Computed values

When AlMe3 adsorbed on GaN(10-10), with one OH on each top Ga and one H on each top N (coverage 1.01 per nm², intact) is calculated with r2SCAN+rVV10 (remark: not checked against measurements), the adsorption energy (against half a free Al2Me6 molecule) is -0.99 eV.